HfCoNiSi2 (I-4m2), Cu substituting for Si, 1 in 10
functional: PBEsol
cell parameter a: 3.676 Å
unit cell dimension c: 9.688 Å
mean dopant-site bond length (CN = 5): 2.315 Å
atomic volume change ΔΩ/Ω$_0$: -0.188 %

trigonal Ga$_6$As$_5$N (P31m)
functional: PW91
E$_{mix}$ (ref. GaN and GaAs, both P63mc): 78.88 meV/atom

C, P on a lattice site in a sheet, 3.12% P substitution
functional: rSCAN
electron affinity (EA): 4.18 eV

monoclinic ordered NiGe$_{0.5}$Si$_{0.5}$ (P2$_1$)
functional: PET-OMat-S (machine-learned potential)
volume per atom: 12.3 Å3/atom

trigonal HfTe$_2$ (P-3m1), atomically thin sheet, number of layers: 1
functional: PET-OMAD-S (machine-learned potential)
remark: doubtful: it includes the strain energy of another functional's geometry
formation energy per atom: -0.81 eV atom⁻¹

andalusite (Al$_2$SiO$_5$), Ga incorporated on the Al sublattice (6-fold site), 1 in every 8 substituted
functional: PBEsol
substitutional energy: 3.05 eV

orthorhombic PdNiSi$_2$(100) surface (Pmn2$_1$), 5.1 Å thin film
functional: r2SCAN+rVV10
work function Φ: 4.61 eV

trigonal InGaPSb (P3m1), Pb incorporated on the Ga sublattice, 1 in every 9, with +2% equibiaxial strain parallel to (0001) in the ordered crystal's frame
functional: PBEsol
N(E) within ~0.4 eV of E$_F$: 0.197 states/eV per atom